Task: estimate the r2SCAN+U+rVV10 result for monoclinic Li13Cr5O18 (C2, #5).
Answer: crystallographic density Dx 3.59 g/cm³ and E_compound − E_competing phases 46 meV per atom

Q: What does r²SCAN give for orthorhombic LaBiO3 (Pnma, #62)?
A: The crystallographic density Dx is 8.21 g/cm³ and the cohesive energy Ec is 5.36 eV per atom.

Task: estimate the r²SCAN result for tetragonal CrRh (P4/mmm, #123).
Answer: crystallographic density Dx 9.45 g/cm³, E_compound − E_competing phases -47 meV per atom, cohesive energy Ec 4.61 eV per atom and N(EF) 1.06 per eV per atom

Task: estimate the LDA result for tetragonal Ti2OTe2 (I4/mmm, #139).
Answer: crystallographic density Dx 5.93 g/cm³ and N(EF) 0.66 per eV per atom